rVV10 run on sulfuric anhydride (SO3) [P2_1/c], substitutional phosphorus impurity at the oxygen site (site 2 of 3), substitution level 1/24 (remark: doubtful: the cells may differ in a second way, such as a distortion that only some of them made, so their differences needn't come from the stated change) finished: substitution energy E_sub = 3.84 eV
GAM run on PtCu3 [I4/mmm], (100) surface, 7.4 Å film finished: vacuum work function = 4.59 eV
r2SCAN+SOC run on Mg3 Ru1 Sc4 [P4/mmm], neutral hydrogen interstitial, 32 atoms per supercell, pure elements as reference (remark: doubtful: it includes the strain energy of another functional's geometry) finished: E_form = -0.54 eV
EAM (force field) run on Ag5 Au1 Pd8 [C2/m] finished: arithmetic mean of the Voigt and Reuss shear moduli = 40.12 GPa, E_VRH = 111.0 GPa, highest Γ-point phonon frequency of the simulation cell = 200.9 1/cm, ΔH_mix relative to Pd4Au3 (Immm) and Pd4Ag3 (Immm) = -2.176 meV per atom, Voigt-Reuss-Hill Poisson ratio ν_VRH = 0.383, polycrystalline longitudinal sound velocity = 4.184 km/s
rVV10 run on Mo3 Se3 Te5 V1 [P3m1], substitutional aluminum impurity at the molybdenum site (site 2 of 3), substitution level 1/9 finished: substitution energy E_sub = 1.81 eV
PBEsol run on ordered Sn0.25Si0.75 [Cm] finished: E_f = 0.18 eV per atom
r2SCAN+rVV10 run on In4AlN3P2 [R3m], (11-20) surface, 7.3 Å film finished: E_surf = 0.59 J m-2
HSE06 run on Au1 Ba2 P1, film with its surfaces parallel to the (110) planes, roughly 8 angstroms thick, using the ordered phase's crystallographic axes, outermost phosphorus atoms replaced by antimony finished: electron affinity (EA) = 2.73 eV
rev-vdW-DF2 run on Al6 Cu1 Ni3 [Amm2] (remark: doubtful: it includes the strain energy of another functional's geometry) finished: ΔH_mix relative to Ni2Al3 (I4/mmm) and Cu2Al3 (I4/mmm) = 10.64 meV per atom
r²SCAN run on In1 K2 O4 Sc1 [P2/m] (remark: doubtful) finished: harmonic mean of the directional hole effective masses = 1.311 m_0
B3PW91 run on CaAl2O4 [P21/m] finished: computed largest eigenvalue gap in the neighborhood of the Fermi level = 7.245 eV, computed E_LUMO − E_HOMO = 7.245 eV
PBEsol run on ZrTe [P-6m2], Sr substituting for Zr, 1 in 18 finished: substitution energy E_sub = 0.71 eV
HISS run on Ga2AlNP2 [I-4m2], (100) surface, 5.5 Å film finished: IP = 5.85 eV
PBEsol run on Nb1 Pd1 Si1 [Pnma], substitutional cobalt impurity at the palladium site, substitution level 1/8 finished: DOS within ~0.4 eV of E_F = 0.579 states/eV per atom
PBEsol run on Au2 Cs1 O2 Rb1 [Immm] finished: E_f = -0.83 eV per atom
mBEEF run on Cr1 Rb1 Se2 [P-3m1], (11-20) surface, 3.8 Å thick film (remark: doubtful) finished: vacuum work function = 3.46 eV
HSE06 run on ordered AlAs0.4Sb0.6 [Cm] finished: volume per atom = 26.6 Å³/atom
r²SCAN run on Fe3 Mn1 Se4 [P-42m], substitutional gold impurity at the manganese site, substitution level 1/4 finished: M_tot per cell = 2.101 Bohr magnetons, highest spin moment of any atom = 3.858 Bohr magnetons
r2SCAN+rVV10 run on C1 Ge2 Si7 [Imm2] finished: E_f = 0.20 eV per atom
HISS run on Br1 Ca2 H3 [P-3m1], (10-10) surface, 10.0 Å thick film finished: computed bandgap = 2.94 eV
PBEsol run on Cd1 Mg1 O4 Zn2 [Pm], substitutional nitrogen impurity at the oxygen site (next to 2 Cd, 1 Mg and 1 Zn), x_N = 6.25% finished: M_tot per cell = 0.999 Bohr magnetons, highest spin moment of any atom = 0.418 Bohr magnetons
PET-MAD-S 1.6 (machine-learned potential) run on Cu4 Ga1 In1 Zr10 [Cmmm] (remark: doubtful: it relaxed to a cell whose proportions differ from the given one's by over 8%) finished: bulk elastic modulus = 104 GPa
r²SCAN run on La2Zn4Ga3Sn [P-4m2], neutral Zn interstitial, 30-atom cell finished: DOS within ~0.4 eV of E_F = 0.242 states/eV per atom
MS-PBEl run on C1 N4 Zr5 [Immm], neutral boron interstitial, 30 atoms per supercell finished: DOS within ~0.4 eV of E_F = 0.282 states/eV per atom
r2SCAN+SOC run on Heusler NbCo2Al [Fm-3m], Mg substituting for Co, 25% Mg finished: DOS within ~0.4 eV of E_F = 0.323 states/eV per atom, M_tot per cell = 2.992 Bohr magnetons, highest spin moment of any atom = 1.450 Bohr magnetons, magnitude of the largest atomic orbital magnetic moment = 0.045 Bohr magnetons
r2SCAN+D3(BJ)-ATM run on In1 Ti8 [I4/mmm], (100) surface, 13.3 Å thick film (remark: doubtful: it includes the strain energy of another functional's geometry) finished: E_surf = 2.50 J m-2
HSE06 run on RhAu2Zn3 [P4/mmm] finished: bulk elastic modulus = 136 GPa
PBEsol run on Ni6 Pd1 [I4/mmm], substitutional gold impurity at the palladium site, substitution level 1/5 finished: DOS within ~0.4 eV of E_F = 1.502 states/eV per atom, near-E_F spin polarization = -63.42 %, M_tot per cell = 19.67 Bohr magnetons, highest spin moment of any atom = 0.683 Bohr magnetons
r2SCAN-L run on Co4 Fe1 Pt5 [Pmmm] (remark: doubtful: it includes the strain energy of another functional's geometry) finished: E_f = -0.09 eV per atom
BEEF-vdW run on Al4 Co2 Ru3 Ta1 [Amm2], (010) surface, 8.4 Å thick film (remark: doubtful: it includes the strain energy of another functional's geometry) finished: E_surf = 2.32 J m-2
r²SCAN run on Cu1 Ga2 Ir2 Ni1 Ti2 [P-4m2], neutral iridium antisite on the copper site, 32 atoms per supercell, pure elements as reference finished: E_form = -1.37 eV
HSE06 run on As2 Ge1 Rb2 [Ibam], neutral rubidium-site vacancy, 30 atoms per supercell (remark: doubtful: the k-mesh, or the interpolation on it, may be too coarse) finished: computed largest eigenvalue gap in the neighborhood of the Fermi level = 1.359 eV